DFT results

## diamond cubic Si (Fd-3m), vacancy of Si next to a vacancy of Si, charge +1, spin 1/2, about C2h symmetry, nucleus: Si with 4 Si at 2.35 to 2.37 Å, 5.91 Å from the atom with the most spin, mean of 4 alike
r²SCAN on HSE06 geometries results
remark: the ground state is unsure; not the lowest state that a search found
net spin within the atom's Voronoi cell: 0.010 electrons